First-principles data

## bond-breaking step CH3OH* → CH2OH* + H* on chlorine-precovered iridium (111), 7.8 Cl nm⁻², surface cell area 1.03 nm²
harmonic transition-state theory on optB88-vdW//rev-vdW-DF2 results
remark: the same calculation in rev-vdW-DF2 missed its lab check on clean surfaces' barriers; the layer rearranges into a higher form than its reference, and a lower one may exist; the barrier may be too high, as the path starts above the reactants' lowest state; the search may have missed a lower arrangement of the layer
log₁₀ of the forward rate constant k_f (s⁻¹) at 200 °C: 2.2
log₁₀ of the forward rate constant k_f (s⁻¹) at 300 °C: 4.2
log₁₀ of the forward rate constant k_f (s⁻¹) at 400 °C: 5.5
log10 of the reverse reaction rate per site in s⁻¹ at unit coverages and 300 °C: 9.0

## reaction Rh(hfac)(CO)2* → Rh(CF3C(O)CC(CF3)O)(CO)2* + H* on Rh(211) precovered with 10.1 H per nm², 1.78 nm² cell, hfac: hexafluoroacetylacetonate
harmonic transition-state theory on rev-vdW-DF2 results
remark: this method missed its lab check on clean surfaces' barriers; the barrier may be far too high, as the path may not begin at the reactant's lowest pose; may be too fast, as any rise to the separated fragments isn't counted
log₁₀ of the forward rate constant k_f (s⁻¹) at 200 °C: 2.3
log₁₀ of the forward rate constant k_f (s⁻¹) at 300 °C: 4.4
log₁₀ of the forward rate constant k_f (s⁻¹) at 400 °C: 5.8
log10 of the reactive sticking coefficient at 300 °C, neglecting site blocking by the layer: 0.0